Computed values

compound, space group, case, method, remark, result
amorphous indium gallium oxide with an atomic In:Ga ratio of 1:1, -, "O atom (bonded to 2 In and 1 Ga; 3.59 Å from the defect) at an O vacancy (charge +2; the missing O was bonded to 4 In; nearest metals In at 2.1 Å, In at 2.2 Å, In at 2.2 Å, In at 2.2 Å and Ga at 3.4 Å)", r²SCAN, such values missed their lab check; a learned potential made the glass, C_Q(¹⁷O) 5.53 MHz; ηQ 0.27
ZrB2, P6/mmm, "bismuth diffusion by exchange with a vacancy, occupying the Zr lattice site, associated with a missing Zr atom", optB86b-vdW on r2SCAN geometries, not checked against measurements; may not be converged with the cell's size, solute–vacancy binding enthalpy at 0 K (positive when the pair is bound) 0.51 eV
amorphous InGaZnO4 surface with 6.9 OH groups per nm², -, "band of the antisymmetric Zn-O stretch of O bonded to Hf and two Zn (one mode per cell) at the reacting site after the step O-H* + O-HfCl3* → (O)2HfCl2* + HCl (earlier: HfCl4 binds at O-H and loses Cl as HCl), 1.2 nm² per periodic cell", rev-vdW-DF2, "one small patch, and a learned potential made the glass; the product may have lower forms", average bond length for the stretching mode 1.968 Å
an O vacancy near the interface of SiO2 on 4H-SiC(1-100), -, "2.0 Å into the amorphous SiO2 from interface 1, at a site bonded to 2 Si", HISS, one site in one model; shallow levels aren't counted; a nearby site is lower; a lower state of another sort isn't counted, energetically favoured defect charge q throughout the energy gap of 4H-SiC 0.00 e
fluorinated β-Ga2O3(010) slab with terminal F at 2.9 per nm² and bridging F at 8.7 per nm², -, "surface Ga atom (bonded to 3 F and 3 O; 1.5 Å below the adsorbate-free surface's top heavy atom) beside reacted SiMe3Cl (split into C3H9Si (on F) and Cl (on Ga)), areal coverage of 0.73 per square nanometer", r2SCAN ΔSCF on r2SCAN+rVV10 geometries, "its lab check passed, but had no case like this; the surface is metastable, as it has a lower form; its calibration, in a metal, may not carry over; other products may be lower", binding energy Eb of the gallium 2p3/2 level with respect to the vacuum level of the surface without adsorbates (calibrated to one measured line) 1124.48 eV
hydroxylated α-Al2O3(0001) surface (15.3 bridging OH nm⁻²), -, "reaction O-H* + O-WCl4* → (O)2WCl3* + HCl (later ligand exchange; following O-H* + WCl5 → O-WCl4* + HCl; the grafted W is bonded to one O of the surface), in-plane supercell area 1.37 nm²", RPBE//r2SCAN+rVV10, not checked against measurements, reaction energy to separated products at the most favourable site found 0.16 eV
elementary step *Al(N(CH3)2)F2 → *Al(N(CH3)2)F + *F on RuAl(110) (Al/Ru-terminated), -, -, optB88-vdW//rev-vdW-DF2, this method puts whole depositions too far uphill, "reaction energy relative to isolated adsorbed species, without coadsorbate interactions 0.66 eV"
bare In0.5Ga0.5As(110) surface, -, "recoil ejection of As from the surface, As launched straight out along the surface normal, 2×As-Ga + 1×As-In bonds, 0.18 Å under the highest atom, A = 1.46 nm², T = 0 K", PBEsol on r2SCAN geometries, not checked against measurements, single-point removal energy of neutral As with no geometry optimization 5.71 eV
Mg segregated to the coincidence interface between Mo(001) and TiN(001), -, "solute on an Mo site, 3.0 Å from the interface, 0.79 nm²/solute, 8:9 matched surface cells, rotated 45°, TiN strained by -0.7%/-0.7%", r²SCAN, "not checked against measurements; an idealized interface, with no sites tried inside the TiN", E_seg vs. substitutional solute in bulk Mo (E_seg < 0: segregation favored) -0.14 eV
CH3CHOH on Cl-precovered Ir(111) (7.8 Cl/nm²), -, slab cell with a surface area of 1.03 nm², r2SCAN+rVV10//rev-vdW-DF2, the same calculation in rev-vdW-DF2 missed its lab check on clean surfaces; the search may have missed a lower arrangement of the layer, "formation energy referenced to gas-phase CH4, H2O and H2 2.00 eV; ΔΔE_ads vs. clean surface (positive = weaker binding) 0.89 eV"
BaF2 surface with (111) orientation, -, "ligand transfer F* + Hacac → acac* + HF, which hands acac to a top Ba atom (originally bonded to 7 F), 1.48 nm² slab cell", transition-state theory on ωB97M-V//r2SCAN+rVV10, r2SCAN+rVV10 missed its lab check on barriers; a lower path may exist; the products lie above the transition state, "log10 of the gas-surface reaction rate per open site in s⁻¹ at 1 Torr and 150 °C, gas phase as the initial state 1.2; log10 of the gas-surface reaction rate per open site in s⁻¹ at 1 Torr and 250 °C, gas phase as the initial state 1.2; log10 of the gas-surface reaction rate per open site in s⁻¹ at 1 Torr and 350 °C, gas phase as the initial state 1.2; base-10 logarithm of the forward rate constant in s⁻¹ at 150 °C, with the adsorbed state as the initial state 4.4; base-10 logarithm of the forward rate constant in s⁻¹ at 250 °C, with the adsorbed state as the initial state 6.1; base-10 logarithm of the forward rate constant in s⁻¹ at 350 °C, with the adsorbed state as the initial state 7.3"
C–H bond cleavage in adsorbed cyclopentadiene to give adsorbed Cp and H on Si/Ti-terminated Ti5Si3(0001), -, -, harmonic transition-state theory on RPBE//rev-vdW-DF2, the program warned about an electronic state, "log10 of the forward rate constant in s⁻¹ at 200 °C 8.7; log10 of the forward rate constant in s⁻¹ at 300 °C 9.5; log10 of the forward rate constant in s⁻¹ at 400 °C 10.1; log10 of the reverse rate constant in s⁻¹ at 300 °C, per site at unit coverages -3.3; log10 of the reactive sticking probability at 300 °C -1.8"
amorphous Ta2O5 with a surface OH concentration of 4.7 per nm², -, "reaction O-H* + AlCl3 → O-AlCl2* + HCl (first ligand exchange), in-plane supercell area 1.27 nm²", transition-state theory on r2SCAN+rVV10, this method missed its lab check on barriers; a higher saddle may lie on the way; one patch of a glass that a learned potential made; other bonds change too, "base-10 logarithm of the rate constant (s⁻¹) at 100 °C, with the adsorbed state as the initial state -2.5; base-10 logarithm of the rate constant (s⁻¹) at 200 °C, with the adsorbed state as the initial state 0.8; base-10 logarithm of the rate constant (s⁻¹) at 300 °C, with the adsorbed state as the initial state 2.9; base-10 logarithm of the rate constant (s⁻¹) at 400 °C, with the adsorbed state as the initial state 4.5"
"fluorinated monoclinic HfO2(-111), with 18.3 F per nm²", -, "ligand transfer F* + SiHCl(CH3)2 → H* + SiFCl(CH3)2, which hands H to a top Hf atom (originally bonded to 5 F and 3 O), 1.31 nm² cell", ωB97M-V//r2SCAN+rVV10, "not checked against measurements; the product has a lower form; the starting site has a lower form; the surface is metastable, as it has a lower form", "energy change of reaction, separated reactants to products after desorption 0.71 eV; product desorption energy 0.52 eV"
bixbyite In2O3, -, "fluorine substituting for oxygen next to zinc substituting for indium (F_O–Zn_In), charge +1, spin 1/2, on the In site with 6 O at a mean 2.19 Å, about C1 symmetry, nucleus: Zn with 5 O at 2.04 to 2.12 Å, part of the defect, 2.06 Å from the atom with the most spin", HSE06, the isotropic part lacks core polarization, isotropic hyperfine coupling constant of ⁶⁷Zn -61.0 MHz; ⁶⁷Zn anisotropic hyperfine constant b (A∥ = a + 2b) -4.30 MHz
HfSiO4, I41/amd, "P on Si's site next to P on Si's site, charge 0, C1 symmetry", r²SCAN, the structure may be metastable in r2SCAN, mean bond length d_P–O over 4 bonds of the defect P that forms the shortest single P–O contact 1.539 Å; mean bond length d_P–O over 3 bonds of the defect P whose shortest bond to O is the longer of the two 1.582 Å; total spin magnetic moment 0 μB
"thermal ALD of Rh on Rh(100) from Rh(CH2CHCH2)(CO)2, then O2", -, "doses: 10 Pa for 2 s then 100 Pa for 10 s, with 5 s purges", a mean-field microkinetic model on r2SCAN+rVV10//rev-vdW-DF2 (worse than guessing on published processes), "this model missed its lab check; the model has no sink for the precursor's carbon, so any that stays limits growth; saturation is unsure, as dense layers rebuild the surface; self-limited growth", net Rh gain per ALD cycle at a substrate temperature of 100 °C 3.5 atoms/nm²; net Rh gain per ALD cycle at a substrate temperature of 200 °C 5.1 atoms/nm²; net Rh gain per ALD cycle at a substrate temperature of 300 °C 4.7 atoms/nm²; net Rh gain per ALD cycle at a substrate temperature of 400 °C 4.5 atoms/nm²
AlH2(N(CH3)2) adsorbed on Al-terminated D023-ZrAl3(110), -, -, detailed balance with unit sticking on RPBE//rev-vdW-DF2, the same calculation in rev-vdW-DF2 missed its lab check on binding energies, base-10 logarithm of the desorption rate constant in s⁻¹ at 200 °C 1.1; base-10 logarithm of the desorption rate constant in s⁻¹ at 300 °C 4.0; base-10 logarithm of the desorption rate constant in s⁻¹ at 400 °C 6.1
transition state of the gas-phase ligand metathesis of Ti(CH3)Cl3 with Zn(C2H5)2 yielding Ti(C2H5)Cl3 and Zn(C2H5)(CH3), -, singlet reaction channel, ωB97X-D3(BJ), -, imaginary frequency ν‡ (absolute value) 36 cm⁻¹; additional inter-reactant Ti–Zn bond distance 2.76 Å; Mayer bond order (MBO) of the additional Ti–Zn bond linking the reactants 0.16; additional inter-reactant Cl–Zn bond distance 2.56 Å; Mayer bond order (MBO) of the additional Cl–Zn bond linking the reactants 0.25; sum of Hirshfeld atomic charges Σq over the fragment from reactant 1 -0.17 e
polar Pca2_1 Hf0.5Zr0.5O2(001) slab between two RuAl(110) electrodes held at the same potential, -, "8 cation planes thick, ordered alloy, CsCl-type RuAl strained to fit the film, abrupt single-domain model, polarization counted from cubic fluorite, with 1/2 F added for each outermost cation at its top interface, at the top electrode", RPBE on r2SCAN+rVV10 geometries, the same calculation in r2SCAN+rVV10 missed its lab check; includes any change in the interface's bonding, ΔφBn on switching P from pointing toward the electrode to pointing away from it -0.60 eV
GaAs, F-43m, "substitutional C on the Ga site at the As core of the Lomer edge dislocation, Burgers vector 1/2⟨110⟩, line along ⟨110⟩, glide plane (001), core structure: 5/7 ring, one defect per 16.0 Å of line", HSE06 on r2SCAN geometries, not checked against measurements; the crystal between the cell's cores is strongly sheared, "stable q (core site, EF 47% of the way from VBM to CBM) 1 e; stable q (bulk site, EF 47% of the way from VBM to CBM) 1 e; charge transition level ε(+1/0) in the bulk, relative to the VBM 1.20 eV; charge transition level ε(0/-1) in the bulk, relative to the VBM 1.21 eV"
CH3 adsorbed on the Ru(10-15) surface precovered with 5.9 × 10^14 C2H5/cm², -, slab cell with a surface area of 1.35 nm², rev-vdW-DF2, "the layer rearranges into a higher form than its reference, and a lower one may exist; the layer has a lower arrangement that the search missed; the search may have missed a lower arrangement of the layer", closest C(ads)–Ru(surf) contact 2.14 Å; C-H bond length of the adsorbed species 1.10 Å
F-43m CdTe host with lithium incorporated at 6.25% of the cadmium lattice positions (9.0×10²⁰ cm⁻³), -, "periodically arranged neutral impurities, cell dimensions from r2SCAN+rVV10 for the undoped crystal, no spin-orbit interaction", HSE06 on r2SCAN geometries, this method missed its lab check, blue shift of the absorption edge 0.498 eV; hole Drude effective mass 0.640 m0; unscreened plasma energy ħω_p 1.39 eV
clean β-Si3N4(0001) slab, -, "surface Si atom (bonded to 3 N, and to C of the adsorbate; 0.2 Å below the adsorbate-free surface's top heavy atom; one of 2 alike) beside reacted GaEt3 (split into C2H5Ga (on N) and 2 × C2H5 (on Si)), areal coverage of 0.67 per square nanometer", r2SCAN ΔSCF on r2SCAN+rVV10 geometries, "its lab check passed, but had no case like this; the surface is metastable, as it has a lower form; other products may be lower", binding energy Eb of the silicon 2p3/2 level with respect to the vacuum level of the surface without adsorbates (calibrated to one measured line) 106.63 eV; Si 2p3/2 BE shift from the substrate signal -0.17 eV; initial-state contribution to the Si 2p3/2 core-level shift relative to the substrate peak -0.14 eV; final-state contribution to the Si 2p3/2 core-level shift relative to the substrate peak -0.03 eV
"AsH3 on bare, buckled-dimer Si0.5Ge0.5(100) with p(2×2) periodicity", -, "molecular adsorption, coverage 0.82 nm⁻²", r2SCAN+rVV10, "this method missed its lab check; one random arrangement of the alloy; at best metastable, as a reacted form is lower in r2SCAN+rVV10", "adsorption energy, defined as E(adsorbate/surface) − E(surface) − E(free adsorbate) -0.98 eV"
bilayer of GaSe-type Ga2SSe (S-Ga-Ga-Se from the bottom) on ZrS2 in AbC AbbA stacking, -, "sites labeled bottom to top, uppercase for anions and lowercase for cations, strained to the same lattice parameter", LDA, not checked against measurements, perpendicular distance between facing atomic planes of neighbouring layers 2.807 Å; electrostatic potential step Δφ across the slab (vacuum above minus below) 278.1 mV; interlayer shear phonon frequency with the layers treated as rigid 21.4 cm⁻¹; interlayer breathing mode frequency in the rigid-layer approximation 36.7 cm⁻¹
3C-SiC, F-43m, "scandium substituting for silicon (Sc_Si), 3C polytype, charge 0, spin 1/2, about C3v symmetry, nucleus: C with 3 Si at 1.87 Å and 1 Sc at 2.17 Å, with the most spin", HSE06, -, principal ¹³C hyperfine coupling constant of smallest magnitude 3.62 MHz; ¹³C hyperfine tensor eigenvalue with the second-largest absolute value 3.62 MHz; ¹³C hyperfine tensor eigenvalue with the largest absolute value 168 MHz; core spin-polarisation contribution to the ¹³C Fermi contact term -63.4 MHz
Al–acac bond scission in Al(acac)Cl2* yielding AlCl2* + acac* on Al-terminated NiAl(100), -, acac: acetylacetonate, harmonic transition-state theory on rev-vdW-DF2, this method missed its lab check on barriers; DFT didn't follow the whole path, "log10 of the reverse rate constant in s⁻¹ at 300 °C, per site at unit coverages 9.4; log10 of the reactive sticking probability at 300 °C 0.0"
amorphous LaAlO3 network, -, "reaction La-O + HCl → La-Cl + H-O of one molecule with one La-O bond, single typical site, bond length 2.67 Å, first shell of target La: 7 O, of leaving O: 1 Al and 3 La, angles to the bond at O: 100°, 102°, 103°", r2SCAN on r2SCAN+rVV10 geometries, the same calculation in r2SCAN+rVV10 missed its lab check on reaction energies; a learned potential made the glass; other bonds change too; the search is unsure in glasses with a metal; the molecule falls apart with no barrier; includes a lasting rearrangement of the glass, "energy change on reaction, starting from the free gas and the gas-free glass (negative when favoured) 0.89 eV"
Bi_4 on clean rutile TiO2(110), -, "most stable configuration found, no reaction with the surface", r2SCAN+rVV10, this method missed its lab check; depends on the slab's thickness, "island binding energy per atom with respect to well-separated adatoms (> 0 if bound) 1.27 eV; energy to remove one atom from the cluster as an isolated adatom 1.62 eV; cohesive energy per atom of the adsorbed cluster, including its bonding to the surface, vs. free atoms (positive = bound) 2.21 eV; fragmentation energy, N → 2 + 2 atoms, both fragments adsorbed 2.17 eV"
"aqueous conversion of [Hf(C2H3O2)2(H2O)4]²⁺ (dodecahedral, singlet, ligand bound by 4 carboxyl O) to [Hf(C2H3O2)2(H2O)6]²⁺ (dodecahedral, singlet, ligand bound by 2 carboxyl O)", -, "balanced by liquid water; ligand, in any protonation state: acetate", r2SCAN-D4/SMD//B3LYP-D4 with no outer waters, not checked against measurements, standard free energy change ΔG° at 25 °C 24.1 kJ mol⁻¹
amorphous gallium zinc oxide with an atomic Ga:Zn ratio of 1:2, -, "O atom (bonded to 2 Ga and 1 Zn; 2.61 Å from the defect) at an O vacancy (charge 0; the missing O was bonded to 2 Ga and 2 Zn; nearest metals Ga at 1.5 Å, Zn at 1.5 Å, Ga at 1.9 Å, Zn at 2.9 Å and Ga at 3.5 Å)", r²SCAN, not checked against measurements; a learned potential made the glass; with the core hole its sign may differ, initial-state O 1s core-level binding energy shift relative to the O average in the defect-free film -0.03 eV; initial-state oxygen 1s core-electron binding energy minus that of the same atom without the defect -0.14 eV